Calculated properties

Crystal, Space group, System, Theory, Result, measured
anatase titanium dioxide, -, -1% biaxial strain in the (100) plane, PBEsol, length of lattice vector c 9.457 Å; crystal density 3.947 g/cm³; average nearest-neighbor distance 1.920 Å; shortest Ti–neighbor distance in the first coordination shell 1.911 Å; first-shell Ti bond distance (max.) 1.994 Å; out-of-plane strain normal to (100) 0.856 %, "unstrained TiO2 (anatase, I41/amd): a = 3.784, c = 9.507 Å, density = 3.893 g/cm³ (298 K, X-ray diffraction)"
NbZr2O6, #139, +3.6% biaxial strain in the (110) plane, PBEsol, V/N 11.2 A^3/atom, -